1. non-crystalline Si3N4 with 4.3 surface NH2 and 4.3 surface NH per square nanometer, reaction [C6H4N3]* + Ru(tmm)(CO)3 → [C6H4N3]Ru(tmm)(CO)2* + CO (Ru(tmm)(CO)3 = tricarbonyl(trimethylenemethane)ruthenium) at a full inhibitor layer of benzotriazole (bound by benzotriazole + NH2* → C6H4N3* + NH3; 3.4 per nm²), less one molecule per cell,, A = 1.16 nm², P = 10 Pa: transition-state theory on HSE06-D3(BJ)//r2SCAN+rVV10 (remark: not checked against measurements; from a constrained structure, not a true saddle; its edge-sharing tetrahedra may be unusually reactive; one patch of a glass that a learned potential made; the slab has a lower form; with estimated vibrations) common logarithm of the net per-site reaction rate in s⁻¹ at 150 °C, competition from other reactions ignored -16.5, common logarithm of the net per-site reaction rate in s⁻¹ at 250 °C, competition from other reactions ignored -13.4, common logarithm of the net per-site reaction rate in s⁻¹ at 350 °C, competition from other reactions ignored -11.3
2. amorphous SiO2 with 4.1 OH per nm², reaction Mo(cht)(CO)3 → Mo(cht)(CO)2* + CO (Mo(cht)(CO)3 = tricarbonyl(cycloheptatriene)molybdenum) at a full inhibitor layer of butylphosphonic acid (bound by BuPO3H2 + OH* → PC4H10O3* + H2O; 3.4 per nm²), 1.45 nm² cell, gas at 10 Pa: transition-state theory on rev-vdW-DF2//r2SCAN+rVV10 (remark: not checked against measurements; from a constrained structure, not a true saddle; one patch of a glass that a learned potential made; the final products' energy is unknown; the slab has a lower form; with estimated vibrations) common logarithm of the net per-site reaction rate in s⁻¹ at 150 °C, competition from other reactions ignored -43.7, common logarithm of the net per-site reaction rate in s⁻¹ at 250 °C, competition from other reactions ignored -35.6, common logarithm of the net per-site reaction rate in s⁻¹ at 350 °C, competition from other reactions ignored -30.1
3. bare tungsten(110), reaction HfCl4 → HfCl3* + Cl* at a full inhibitor layer of 1-hexyne (bound by BuCCH → C6H9* + ½ H2; 5.4 per nm²), A = 1.48 nm², P = 10 Pa: transition-state theory on r2SCAN+rVV10 (remark: not checked against measurements; from a constrained structure, not a true saddle; other bonds change too; the inhibitors move aside, over an unknown barrier; the product can fall back, so it assumes a further step that takes 1 s; the top may be a constrained point on the way into the layer; with estimated vibrations) common logarithm of the net per-site reaction rate in s⁻¹ at 150 °C, competition from other reactions ignored -27.5, common logarithm of the net per-site reaction rate in s⁻¹ at 250 °C, competition from other reactions ignored -25.0, common logarithm of the net per-site reaction rate in s⁻¹ at 350 °C, competition from other reactions ignored -23.2
4. bare ruthenium(0001), reaction MoO2Cl2 → MoOCl2* + O* at a full inhibitor layer of butanethiol (bound by BuSH → C4H9S* + ½ H2; 5.7 per nm²), A = 1.57 nm², P = 10 Pa: transition-state theory on r2SCAN+rVV10 (remark: not checked against measurements; from a constrained structure, not a true saddle; the inhibitors move aside, over an unknown barrier; the product can fall back, so it assumes a further step that takes 1 s; the top may be a constrained point on the way into the layer; with estimated vibrations) common logarithm of the net per-site reaction rate in s⁻¹ at 250 °C, competition from other reactions ignored -11.5, common logarithm of the net per-site reaction rate in s⁻¹ at 400 °C, competition from other reactions ignored -9.0, common logarithm of the net per-site reaction rate in s⁻¹ at 550 °C, competition from other reactions ignored -8.2